Computed values

Crystal & Symmetry & System & Theory & Remark & Result \\
\hline
orthorhombic Ge1 Li2 Se3 & #44 & (001) plane strained biaxially by +2%, remaining dimensions unchanged & DFT-HSE06 & - & avg. NN distance r$_{NN}$ 2.413 Å; shortest bond length from Se to its first coordination sphere 2.311 Å; longest center-to-vertex distance in the Se coordination polyhedron 2.689 Å \\
BiVO4 & I41/a & on the lattice of InVO4 & DFT-PBEsol & - & avg. NN distance r$_{NN}$ 1.797 Å; mean bond length between the Bi site and its 8 nearest neighbours 2.305 Å \\
GaS & Pnnm & - & DFT-PBEsol & doubtful & avg. NN distance r$_{NN}$ 2.327 Å; lattice constant a 4.556 Å; b 9.599 Å; mean bond length between the Ga site and its 4 nearest neighbours 2.374 Å \\
Ta2Au2In & I4/mmm & on the lattice of Ta2Rh2In & DFT-r2SCAN & - & avg. NN distance r$_{NN}$ 2.781 Å; mean bond length between the Au site and its 13 nearest neighbours 2.957 Å \\
AlB2-type zirconium boride & - & +6.75% shear deformation between [11$\bar{2}$0] and [1$\bar{1}$00] & DFT-r2SCAN & - & avg. NN distance r$_{NN}$ 2.015 Å; shortest bond length from B to its first coordination sphere 1.765 Å; longest center-to-vertex distance in the B coordination polyhedron 1.900 Å \\
tetragonal Cl4 Cs2 F2 Se1 & #139 & uniaxial [110] strain of +2.25%, laterally clamped & DFT-r2SCAN & - & avg. NN distance r$_{NN}$ 2.524 Å; shortest bond length from Se to its first coordination sphere 1.913 Å; longest center-to-vertex distance in the Se coordination polyhedron 1.913 Å \\
monoclinic Ga1 Sb1 Se1 Te2 & #12 & with the lattice vectors of ScSbSeTe$_2$ & r²SCAN+D3(BJ) & - & avg. NN distance r$_{NN}$ 2.752 Å; mean bond length between the Ga site and its 6 nearest neighbours 2.768 Å \\
orthorhombic La1 Ni1 O3 & #74 & +1.5% shear deformation between [010] and [001] & DFT-r2SCAN & - & avg. NN distance r$_{NN}$ 2.025 Å; shortest bond length from Ni to its first coordination sphere 1.913 Å; longest center-to-vertex distance in the Ni coordination polyhedron 1.927 Å \\
trigonal Ti$_2$C (dititanium carbide) & #162 & with the lattice vectors of W$_2$C & DFT-r2SCAN & - & avg. NN distance r$_{NN}$ 2.098 Å; mean bond length between the Ti site and its 3 nearest neighbours 2.104 Å \\
Pt2CdZn & Pmmm & on the lattice of Pt2AgZn & DFT-r2SCAN & - & avg. NN distance r$_{NN}$ 2.715 Å; mean bond length between the Cd site and its 12 nearest neighbours 2.826 Å \\
cubic Br6 Li1 Rb2 Y1 & #225 & with the lattice vectors of Rb$_2$LiYCl$_6$ & DFT-HSE06 & - & avg. NN distance r$_{NN}$ 2.764 Å; mean bond length between the Br site and its 2 nearest neighbours 2.600 Å \\
Rb2PtS2 & Immm & on the lattice of K2PtS2 & DFT-r2SCAN & - & avg. NN distance r$_{NN}$ 2.720 Å; mean bond length between the Rb site and its 17 nearest neighbours 3.635 Å \\
Rh2PtNiAl4 & R-3m & +3% shear strain between [1-100] and [0001] & DFT-r2SCAN & - & avg. NN distance r$_{NN}$ 2.526 Å; shortest bond length from Al to its first coordination sphere 2.493 Å; longest center-to-vertex distance in the Al coordination polyhedron 3.098 Å \\
tetragonal Al2 P4 Si1 Zn1 & #121 & with the lattice vectors of ZnGa$_2$SiP$_4$ & DFT-HSE06 & - & avg. NN distance r$_{NN}$ 2.297 Å; mean bond length between the Al site and its 4 nearest neighbours 2.360 Å \\
rhombohedral Be1 Mn3 Se4 & #160 & with the lattice vectors of BeZn$_3$Se$_4$ & DFT-HSE06 & - & avg. NN distance r$_{NN}$ 2.364 Å; mean bond length between the Mn site and its 4 nearest neighbours 2.460 Å \\
TiRu3 & Pm-3m & on the lattice of TiCo3 & DFT-r2SCAN & - & avg. NN distance r$_{NN}$ 2.536 Å; mean bond length between the Ru site and its 12 nearest neighbours 2.536 Å \\